Computed values

Formula, Case, Method, Remark, Result
"amorphous Si40C44H60 (SiC:H, [H] = 42 at.%)", "reaction Si-H + HF → Si-F + H2 of one molecule with one Si-H bond, at one 1.48 Å bond picked as typical, with the attacked Si bonded to 1 H and 3 C, and the leaving H to 1 Si", PBE0-D3(BJ) on r2SCAN+rVV10 geometries, the glass is a bond-switching model, "calculated gap of the cell at Γ (before the molecule comes) 4.57 eV; calculated gap of the cell at Γ (with the molecule beside it, before it reacts) 4.56 eV; calculated gap of the cell at Γ (at the transition state) 4.54 eV; calculated gap of the cell at Γ (in the product) 4.60 eV"
amorphous SiO2 structure of typical density obtained via bond-switching moves, "reaction Si-O + H2O → Si-OH + H-O of one molecule with one Si-O bond, at one 1.62 Å bond picked for a low transition state, with the attacked Si bonded to 4 O, and the leaving O to 2 Si at an angle of 122° to the bond", r2SCAN+rVV10, the glass is a bond-switching model, "calculated gap of the cell at Γ (before the molecule comes) 6.28 eV; calculated gap of the cell at Γ (with the molecule beside it, before it reacts) 5.97 eV"